First-principles data

We ran r2SCAN meta-GGA on (Ga, Gd)-codoped w-AlN with Ga on 12.5% and Gd on 12.5% of cation sites (stress-free, Al₃₆Ga₆Gd₆N₄₈ SQS supercell, one configuration, monodomain) (remark: not checked against measurements) and found that its elastic constant C11 is 321 GPa, its elastic constant C12 is 131 GPa, its elastic constant C13 is 113 GPa, its elastic constant C33 is 312 GPa and its elastic constant C44 is 93 GPa.

When thermal ALD of Rh on Rh(111) from Rh(hfac)(CO)2, then chd (doses: 10 Pa for 2 s then 100 Pa for 10 s, with 5 s purges, chd: 1,3-cyclohexadiene, hfac: hexafluoroacetylacetonate) is calculated with a mean-field microkinetic model on optB88-vdW//rev-vdW-DF2 (worse than guessing on published processes) (remark: this model missed its lab check; the model has no sink for the precursor's carbon, so any that stays limits growth; no growth of Rh, with solid C favoured; that may be false, as this functional puts deposition too far uphill), the net Rh growth per cycle (100 °C) is 0.088 atoms/nm², the net Rh growth per cycle (300 °C) is 0.00 atoms/nm² and the net Rh growth per cycle (400 °C) is 0.00 atoms/nm².

We ran HSE06 ΔSCF on r2SCAN+rVV10 geometries on an N atom (bonded to 3 H, and to Hf of the surface; donating an H bond to O) of intact adsorbed NH3 on bare, unpassivated (-111) surface of the monoclinic polymorph of HfO₂ (surface concentration Γ = 0.76 nm⁻²) (remark: not checked against measurements) and found that its core-level N 1s binding-energy shift (relative to N bonded to 3 H in gaseous NH3) is 0.22 eV.

When the removal of one surface atom as SiF4(g) on rearranged form of amorphous SiO2 with F, after adsorbing 2.8 HF per nm² (1.45 nm² cell) is calculated with rev-vdW-DF2//r2SCAN+rVV10 (remark: not checked against measurements; a rebuilt layer, which a real surface needn't reach; an upper bound; one patch of a glass that a learned potential made), the removal energy (at the easiest site found, with any ligands taken from the surface) is 1.42 eV.

When gaseous C2F6 (name: hexafluoroethane) is calculated with B2GP-PLYP-D3(BJ)//ωB97X-D3(BJ), the vertical ionization energy is 14.26 eV and the adiabatic ionization energy is 12.45 eV.

When a Zn atom (neighbours O at 1.91, 1.96, 1.96 and 2.19 Å; nearest metal Ga at 2.69 Å; 2.92 Å from the defect) at an O vacancy (charge +1; the missing O was bonded to 1 In, 1 Ga and 2 Zn; nearest metals Zn at 2.1 Å, Ga at 2.2 Å, In at 2.4 Å, Zn at 2.9 Å and Zn at 2.9 Å) in low-density a-InGaZnO₄ (ρ = 4.75 g/cm³) is calculated with LAK on r2SCAN geometries (remark: not checked against measurements; a learned potential made the glass; the isotropic part lacks core polarization; this form is never the stable one in HSE06), the isotropic ⁶⁷Zn hyperfine coupling is 17.5 MHz, the principal ⁶⁷Zn hyperfine value (smallest in size) is 16.1 MHz, the principal ⁶⁷Zn hyperfine value (middle in size) is 16.9 MHz and the principal ⁶⁷Zn hyperfine value (largest in size) is 19.4 MHz.

We ran BEEF-vdW on rev-vdW-DF2 geometries on an ordered monolayer of the thiol C8H18S (R-SH → RS* + ½ H2, R = octyl) on clean Au(111) (packing density 3.92 molecules/nm², 2 per supercell) (remark: this kind of calculation missed its lab check; without the metal adatoms that real thiolates bind; such changes were mostly too negative; without the herringbone reconstruction) and found that its change in work function on coating is -1.17 eV.

When the reaction 1/2 F2(g) → F(surface) on originally adsorbate-free diamond(100) with rows of non-buckled dimers in 2×1 order, with 11.9 F nm⁻² added by adsorption (A = 1.01 nm² per surface cell) is calculated with rev-vdW-DF2//r2SCAN+rVV10 (remark: r2SCAN+rVV10 missed its lab check on metals; r2SCAN+rVV10's magnetism here may be an artefact), the mean reaction energy (from zero up to this coverage) is -3.65 eV and the mean reaction energy (from 7.9 per nm² up to this coverage) is -3.41 eV.

We ran PBEsol ΔSCF on HSE06 geometries on a Si atom (bonded to 1 F at 1.59 Å, 1 O at 1.62 Å and 2 Si at 2.33 to 2.36 Å; bonded to the added F; 0.8 Å into the Si from the interface) at a Si dangling bond (backed by two Si and one O) with added F (charge 0; 0.2 Å into the Si from the interface) in a stack of SiO2 on Si(001) (model 3) (remark: atoms' shifts narrowly missed their lab check; one small model of the interface; the frozen core made Si's shifts 12% too large in test molecules) and found that its core-level Si 2p binding-energy shift (relative to the mean line inside the Si without the defect) is 1.77 eV, its initial-state part of the Si 2p shift (relative to the mean line inside the Si without the defect) is 1.05 eV and its final-state (screening) part of the Si 2p shift (relative to the mean line inside the Si without the defect) is 0.72 eV.

When the gas-phase dissociative ionization e⁻ + InPhCl2 → InPhCl + Cl⁺ + 2 e⁻ is calculated with r2SCAN-D4//ωB97X-D3(BJ) (remark: not checked against measurements), the thermochemical threshold energy at 0 K is 16.92 eV.

We ran B3LYP-D4/C-PCM on the first transition state in the aqueous oxidation of the Ge-Si bond of Ge(SiH3)2(OH)-SiH3 (a cluster model of SiGe) by H2O2 (3 further explicit waters, etchant at 1 mol/L, multistep oxidation; at this point: Si-O forms and 2 H transfers) and found that its Ge-Si distance (bond to the leaving group) is 2.406 Å and its magnitude of the imaginary frequency is 650 cm-1.

When a Clᵢ center in GaN (at the energy minimum of the migration path) is calculated with HSE06 hybrid DFT (remark: a rival form or path lies close; not checked against measurements), the relaxation volume (charge -1, Fermi level at the valence band top) is 21.3 Å³ and the relaxation volume (charge -1, Fermi level at the conduction band bottom) is 15.2 Å³.

We ran r2SCAN meta-GGA on Cu on Ta's site in TaSi2 [P6222] and found that its relaxation volume (243-site supercell) is -1.1 Å³, its distance from the defect atom to the nearest Si atom is 2.44 Å, its displacement of the Cu defect atom from the center of its site is 0.50 Å and its Bader charge of the Cu defect atom is 0.01 e.

We ran PBEsol on r2SCAN+rVV10 geometries on an La_Hf–V_O pair at the 180° domain wall lying in the (010) plane of the polar o-phase (Pca2₁) of HfO₂ (tetragonal mode flipped at the wall with zero polar-layer shift (local Pbca stacking), total defect charge +1, sites (0, 0, 0) and (0.25, -0.25, -0.25) of the nonpolar prototype cell, 3-fold O site, areal pair density 1/(53 Å²)) (remark: not checked against measurements; the defect's form is only metastable; uncorrected for its images' field, which can attract the wall; the defect changes its form as the wall passes) and found that its size of its energy difference between the two domains is 0.286 eV.

When P on the Mo site at the (112)[1-10] symmetric tilt grain boundary in C11b MoSi₂ (1 solute atom per 0.82 nm²) is calculated with RPBE (remark: not checked against measurements; the solute relaxes over 1 Å off that site), the segregation energy from a substitutional site in bulk MoSi2 (negative if bound) (most stable site) is -2.28 eV.

We ran DFT-LDA on HfO₂ in the orthorhombic Pbcn structure with 6.25% Ce substitution on the cation sublattice (fully relaxed, single Hf₃₀Ce₂O₆₄ SQS) (remark: not checked against measurements) and found that its calculated band gap (counting any defect levels) is 2.3 eV.

When polar orthorhombic (Pca21) HfO2 with Mn on 3.12% of the cation sites and compensating vacancies on 1.56% of the O sites (stress-free, one quasi-random Hf31MnO63 cell, uniform polarization reversal with the polar and spacer layers swapping roles) is calculated with r2SCAN meta-GGA (remark: not checked against measurements), the energy of the reversed state relative to the start, with the dopants left in place is 15.8 meV per formula unit and the spontaneous polarization (half the charge switched along c) is 49.3 μC/cm².

We ran LAK on r2SCAN geometries on an In atom (bonded to 6 O at 2.18 to 2.30 Å) in amorphous 10:1:1 indium-gallium-zinc oxide (undefected host, quenched structure no. 4) (remark: such values missed their lab check, which had only other elements; a learned potential made the glass) and found that its quadrupole coupling C_Q of ¹¹⁵In is 186 MHz.

When Al(EtCp)(CH3)2 adsorbed on Al/Ni-terminated NiAl(110) is calculated with rev-vdW-DF2, the zero-point energy change on adsorption is -0.05 eV, the net Bader charge on the adsorbate is -0.64 e, the work function change on adsorption (one adsorbate per 1.64 nm²) is -0.53 eV and the highest harmonic wavenumber of the adsorbate is 3082 cm-1.

We ran r2SCAN+rVV10 on the HfCl₄ adsorption complex on an isolated two-dimensional MoSe₂ single layer (adsorbed as the whole molecule, 0.66 per square nanometre) and found that its shortest nonbonded distance from adsorbate Hf to surface Se is 3.92 Å and its largest change in Hf-Cl bond length on adsorption is 0.005 Å.

When HF on the 0.5 ML threefold-O (2×1) precovered Mo(110) surface (coverage 0.89 per nm², reacted: split into F (on Mo) and H (on Mo), 1 F-H bond opened) is calculated with r2SCAN+rVV10 (remark: not checked against measurements; other products may be lower), the reactive adsorption energy from the gas (negative if exothermic) is -1.61 eV.

We ran rev-vdW-DF2 on an adlayer of Cp on Ru(10-15) (1.35 nm² cell) and found that its work function (3.0 per nm²) is 3.73 eV, its mean Bader charge per adsorbate (3.0 per nm²) is -0.43 e, its work function (4.4 per nm²) is 3.82 eV and its mean Bader charge per adsorbate (4.4 per nm²) is -0.52 e.

We ran DFT (PBEsol) on lutetium-doped wurtzite GaN (33.3% of cation sites) ((0001) growth plane, -1% biaxial strain, disorder represented by a single quasi-random Ga₃₂Lu₁₆N₄₈ supercell) (remark: not checked against measurements) and found that its electromechanical coupling kt² is 6.8 %.

When the gas-phase reaction HfI4 → HfI3 + I is calculated with a collision-limit estimate on CCSD(T)//PBE0-D3(BJ) (remark: not checked against measurements), the log10 of an upper bound on the high-pressure rate constant in s⁻¹ (200 °C) is -22.0, the log10 of an upper bound on the high-pressure rate constant in s⁻¹ (300 °C) is -15.1 and the log10 of an upper bound on the high-pressure rate constant in s⁻¹ (400 °C) is -10.2.